First-principles data

formula & space group & method & result \\
\hline
YUC$_2$ (yttrium uranium carbide) & R$\bar{3}$m & r2SCAN meta-GGA & ω$_p$ 1.27 eV; rms band velocity at the Fermi level 1.65 ×10⁵ m/s; ρ·λ 68.9 ×10⁻¹⁶ Ω m²; lowest plasma frequency ω$_p$ 1.24 eV; ħω_p (max) 1.32 eV; ρλ product along the best axis 65.2 ×10⁻¹⁶ Ω m² \\
YbCo(OH)$_2$Cl$_2$ & Pm & r2SCAN+U+rVV10 & nearest-neighbour O–H distance 0.96 Å; nearest-neighbour Co–O distance 2.01 Å; nearest-neighbour Yb–O distance 2.25 Å; nearest-neighbour H–Cl distance 2.45 Å \\
C$_4$HCl$_2$NO$_2$ & P2$_1$/c & r2SCAN + spin-orbit coupling & spin-splitting energy ΔE (VB) 0.00 meV; valence-band linear Rashba/Dresselhaus spin-splitting coefficient 0.00 eV Å; conduction-band spin splitting 0.00 meV; conduction band spin splitting parameter α$_c$ 0.00 eV Å \\
Sc4TiAl & Cmmm & r2SCAN meta-GGA & N(E$_F$) 0.96 per eV per atom \\
Sc$_3$CoAl$_5$ intermetallic & Amm2 & r2SCAN meta-GGA & real dielectric function ε$_1$(633 nm) 2.4; absorptive part ε$_2$ of the complex permittivity for 633 nm light 22 \\
Y2Rh3Ge & P63/mmc & r2SCAN meta-GGA & number of 4d electrons per yttrium atom in filled states 2.1; centroid of the occupied Y 4d PDOS (E$_F$ = 0) -2.37 eV; number of 4d electrons per rhodium atom in filled states 8.3; centroid of the occupied Rh 4d PDOS (E$_F$ = 0) -2.48 eV; number of 4s electrons per germanium atom in filled states 1.3; centroid of the occupied Ge 4s PDOS (E$_F$ = 0) -9.46 eV \\
Ca3YTi4O12 & Pm & r2SCAN+U & ω$_p$ 1.83 eV; rms band velocity at the Fermi level 3.03 ×10⁵ m/s; ρ·λ 44.8 ×10⁻¹⁶ Ω m²; lowest plasma frequency ω$_p$ 1.69 eV; ħω_p (max) 1.95 eV; ρλ product along the best axis 40.4 ×10⁻¹⁶ Ω m² \\
Ca$_3$Ag$_4$Ga$_2$ intermetallic & C2/m & r2SCAN meta-GGA & real dielectric function ε$_1$(633 nm) -11; absorptive part ε$_2$ of the complex permittivity for 633 nm light 16 \\
Mg3Au2Ga & P4/mmm & r2SCAN meta-GGA & ρλ along the worst axis 10.2 ×10⁻¹⁶ Ω m² \\
TaV$_3$Ru$_6$ intermetallic & P2$_1$/m & r2SCAN meta-GGA & ω$_p$ 2.62 eV; rms band velocity at the Fermi level 2.63 ×10⁵ m/s; ρ·λ 22.7 ×10⁻¹⁶ Ω m²; lowest plasma frequency ω$_p$ 2.11 eV; ħω_p (max) 3.12 eV; ρλ product along the best axis 17.1 ×10⁻¹⁶ Ω m² \\
La$_3$ScSb$_5$ (lanthanum scandium antimonide) & P6$_3$/mcm & r2SCAN+rVV10 & La-site V$_{zz}$ 2.25 ×10²¹ V/m²; electric field gradient asymmetry η at the lanthanum nucleus 0.01; magnitude of the La quadrupole coupling constant 11.2 MHz; highest La NQR frequency 2.40 MHz; Sc-site V$_{zz}$ -0.66 ×10²¹ V/m²; electric field gradient asymmetry η at the scandium nucleus 0.00 \\
UW$_3$O$_{11}$ (uranium tungsten oxide) & Pmma & r2SCAN+U & spin polarisation of the current 58 % \\
Sr$_2$Pt$_3$Si$_5$ (strontium platinum silicide) & Ibam & r2SCAN meta-GGA & real dielectric function ε$_1$(633 nm) -1.6; absorptive part ε$_2$ of the complex permittivity for 633 nm light 14 \\
Sr2SnVO6 & P21/c & r2SCAN+U & electron effective mass for density of states calculations 2.6 m0; conduction-band effective DOS at 300 K 1.1e+20 cm^-3; energy separation to the next conduction band of the same spin 0.00 eV; E$_{CBM}$(opposite spin) − E$_{CBM}$ 0.77 eV; effective mass of a hole (m*$_h$) 9.5 m0; hole density-of-states effective mass 6.7 m0 \\
MgIr$_4$ZnGa$_2$ intermetallic & P4/mmm & r2SCAN meta-GGA & CIELAB lightness 72; CIELAB a* 0.00; b* -2; chroma C* 2 \\
RbNaCoO3 & C2/c & HSE06 hybrid DFT & largest absolute integrated magnetization in any Co atomic sphere 2.15 μB; largest absolute integrated magnetization in any O atomic sphere 0.42 μB \\
MgCrP$_2$O$_7$ & P2$_1$/c & r2SCAN+U shifted to the HSE06 gap & n(589 nm) at 52° from c 1.62; refractive index at 589 nm in a direction 32° from the a axis 1.63; n$_b$(589 nm) 1.65 \\
SrNiTeO$_6$ & P312 & r2SCAN+U & average electron effective mass 3.00 m0 \\
Ag$_3$VSe$_3$S & R3m & r2SCAN + spin-orbit coupling & bandgap (r2SCAN, SOC included) 0.75 eV \\
MgZrPt$_6$ intermetallic & P4/mmm & r2SCAN meta-GGA & nearest-neighbour Mg–Pt distance 2.79 Å; smallest platinum–platinum separation d$_{min}$ 2.79 Å; nearest-neighbour Zr–Pt distance 2.82 Å \\
Y$_2$Ru$_5$SiB$_2$ & P4/mbm & r2SCAN meta-GGA & Bader volume averaged over Y sites 12.5 Å³; Bader volume averaged over Ru sites 16.4 Å³; Bader volume averaged over Si sites 13.1 Å³; Bader volume averaged over B sites 8.2 Å³ \\
SrScAs (strontium scandium arsenide) & P4/nmm & r2SCAN+rVV10 & N(E$_F$) 0.56 per eV per atom \\
Ba$_4$PbBr$_3$ (barium lead bromide) & I4/mmm & r2SCAN+rVV10 & density of states at the Fermi energy including spin-orbit interaction 0.35 per eV per atom \\
SrZnSi$_2$ (strontium zinc silicide) & Cmcm & r2SCAN meta-GGA & number of 3d electrons per zinc atom in filled states 9.9; centroid of the occupied Zn 3d PDOS (E$_F$ = 0) -8.00 eV; number of 3p electrons per silicon atom in filled states 3.5; centroid of the occupied Si 3p PDOS (E$_F$ = 0) -3.20 eV \\
Na$_2$Ni(C$_5$O$_5$)$_2$·6H$_2$O & P$\bar{1}$ & r2SCAN+U+rVV10 & site-resolved magnetic moment (Ni) 1.71 μB \\
TaNb$_{12}$Rh$_3$ intermetallic & Pmmm & r2SCAN meta-GGA & interband ε$_2$ at 0.5 eV 107; interband ε$_2$ at 0.75 eV 86; interband ε$_2$ at 1 eV 74; interband ε$_2$ at 1.25 eV 59; interband ε$_2$ at 1.5 eV 48; interband ε$_2$ at 2 eV 38 \\
CaAu$_2$Al intermetallic & Pnma & r2SCAN meta-GGA & ΔH$_f$ -0.7 eV atom⁻¹ \\
La$_3$N$_2$S & P$\bar{3}$m1 & r2SCAN meta-GGA & average volume per atom 21 Å³/atom \\
La$_2$NiIrB$_2$N$_2$ & P$\bar{4}$m2 & r2SCAN meta-GGA & CIELAB lightness 70; CIELAB a* -6; b* 5; chroma C* 7 \\
BaCuZnF7 & P21/c & r2SCAN meta-GGA & mean Bader charge on barium atoms 1.77 e; mean Bader charge on copper atoms 1.75 e; mean Bader charge on zinc atoms 1.53 e; mean Bader charge on fluorine atoms -0.72 e \\
Li$_4$Nb$_3$V$_3$Sb$_2$O$_{16}$ & Cm & r2SCAN+U & Bader volume averaged over Li sites 3.4 Å³; Bader volume averaged over Nb sites 9.5 Å³; Bader volume averaged over V sites 8.4 Å³; Bader volume averaged over Sb sites 17.1 Å³; Bader volume averaged over O sites 14.5 Å³ \\
Ba$_4$ONF$_2$ & P2/m & r2SCAN meta-GGA & average interband ε₂ between 800 and 2500 nm 0.40 \\